## corundum-type Ti2O3 (R-3c, no. 167), Y-on-Ti substitution (YTi), 1 out of 16
SevenNet-0 (machine-learned potential) results
substitution energy E_sub: -0.91 eV

## La3BiO (R-3m, no. 166), H-on-O substitution (HO), 1 out of 9
HSE06 results
substitution energy E_sub: 4.75 eV